First-principles data

[rev-vdW-DF2] As (arsenic) [R-3m, No. 166]: average electron effective mass = 0.36 m₀
[HSEsol] TaZnPd6 [P-6m2, No. 187]: calculated band gap = 0.00 eV
[SevenNet-0 (machine-learned potential)] Sr2Au3AlGe4 [P-4m2, No. 115], +1.6% [001] uniaxial strain: atomic volume = 22.1 Å3/atom
[r²SCAN] Lu2ScInN [P4/mmm]: C33 = 203.8 GPa, C44 = 83.65 GPa, VRH Poisson's ratio = 0.193, longitudinal acoustic velocity (polycrystalline average) = 4.891 km s⁻¹, transverse acoustic velocity vT in polycrystalline form = 3.018 km s⁻¹, θD from elastic constants = 368.1 K
[DSH] C6H15N3O7 [P2_1, No. 4], at 3 GPa: calculated band gap = 8.41 eV
[LDA] Ba4SbAsBr2 [I-4m2, No. 119]: average electron effective mass = 0.28 m₀
[HSE06] HfSiC2 [R3m, No. 160], under uniaxial strain of +2.25% in the [0001] direction, other dimensions fixed: calculated direct gap Eg,dir = 1.625 eV, median energy of optical transitions = 5.403 eV
[vdW-DF] Zr2Ta5 [I4/mmm, No. 139]: density of electronic states g(E) within roughly 0.2 eV on either side of the Fermi level = 1.386 states/eV per atom
[LAK] N (nitrogen) [P6_3/mmc, No. 194] (remark: doubtful: it includes the strain energy of another functional's geometry): energy relative to the R-3c phase = 12.02 meV atom⁻¹
[PET-OMat-S+D3(BJ) (machine-learned potential)] ZrSn2S2Se4 [Cm], at 4 GPa: atomic volume = 22.3 Å3/atom
[PBEsol] Co2InAg3Ru4 [Amm2, No. 38], in the unit cell of Co2InAg3Cu4: density of electronic states g(E) within roughly 0.2 eV on either side of the Fermi level = 1.122 states/eV per atom, spin polarization near the Fermi level = -16.79 %, maximum atom-resolved spin moment = 0.706 μB
[TPSS] V2Cu [Fmmm, No. 69], (001) plane strained biaxially by +2.4%, remaining dimensions unchanged (remark: doubtful: the k-mesh, or the interpolation on it, may be too coarse): density of electronic states g(E) within roughly 0.2 eV on either side of the Fermi level = 0.887 states/eV per atom